Calculated properties

GdAgSeS [P2₁]
functional: DFT (r2SCAN)
separation of the two highest valence bands in the VBM spin channel: 0.43 eV

β′-AgCd
functional: DFT (r2SCAN)
elastic stiffness constant C11: 92.2 GPa
elastic stiffness constant C12: 86.2 GPa
elastic stiffness constant C44: 50.7 GPa

Mg₃B₇O₁₃F boracite
functional: DFT (r2SCAN)
V_zz(Mg): 2.33 ×10²¹ V/m²
asymmetry parameter η of the Mg EFG tensor: 0.55
magnitude of C_Q(Mg): 11.2 MHz
highest pure quadrupole resonance frequency of magnesium: 3.20 MHz
V_zz(F): -4.43 ×10²¹ V/m²
asymmetry parameter η of the F EFG tensor: 0.00

C9H6BrClO [P21/c]
functional: r2SCAN+rVV10
m_e* (DOS): 3.0 m₀
N_c at 300 K: 1.3e+20 cm^-3
CB1–CB2 separation: 0.00 eV
hole eff. mass: 8.6 m₀
DOS effective mass m*_DOS (holes): 9.4 m₀
effective density of states in the valence band at 300 K: 7.3e+20 cm^-3